Calculated properties

Q: What does HSE06 hybrid DFT give for SrMg2Ga2N4 (C2/m)?
A: The magnetic moment is 0.00 μB per atom.

Q: What does r2SCAN meta-GGA give for ZrAuZn2 (Fm-3m)?
A: The magnetic moment is 0.00 μB per atom.

Task: estimate the r2SCAN meta-GGA result for Sm2Cu2Tl (P4/mbm) (remark: 4f moments left out).
Answer: magnetic moment 0.00 μB per atom

Q: What does r2SCAN meta-GGA give for Ca2GeO4 (Fd-3m)?
A: The magnetic moment is 0.00 μB per atom.

Q: What does r2SCAN meta-GGA give for RhBe$_8$Sn$_3$Si$_4$As$_{16}$ (I-4, no. 82)?
A: The magnetic moment is 0.00 μB per atom.

Q: What does r²SCAN+rVV10 give for TmBiPo$_3$ (R3m, no. 160) (remark: 4f moments left out)?
A: The magnetic moment is 0.00 μB per atom.

Q: What does r²SCANh give for Cd2Sn2Sb3P (C2)?
A: The magnetic moment is 0.00 μB per atom.

Task: estimate the optB86b-vdW result for Nb$_2$Se (P4/nmm, no. 129).
Answer: magnetic moment 0.00 μB per atom

Task: estimate the HSE06 hybrid DFT result for SrLu2O4 (Pnma).
Answer: magnetic moment 0.00 μB per atom

Q: What does r2SCAN meta-GGA give for AgTi$_8$O$_{12}$(SO$_4$)$_7$ (P1, no. 1)?
A: The magnetic moment is 0.00 μB per atom.

Q: What does r²SCAN+rVV10 give for Ba$_3$CaGe$_2$ (Ibam, no. 72)?
A: The magnetic moment is 0.00 μB per atom.

Q: What does r²SCAN+rVV10 give for Ga$_4$SnSb$_2$Te (P-4m2, no. 115)?
A: The magnetic moment is 0.00 μB per atom.